Calculated properties

DFT-PBE predicts that a substitutional lithium impurity at the sodium site (LiNa) in NbNaS₂ in P6₃/mmc (1/8 substitution) has a ΔE_sub of -0.18 eV.